Calculated properties

Q: What does HSE give for BiS5Sc3Se (P2_1/m) (remark: doubtful: it includes the strain energy of another functional's geometry)?
A: The ΔE_mix vs. P21/m Sc3BiS6 and P21/m Sc3BiSe6 is -0.582 meV atom⁻¹.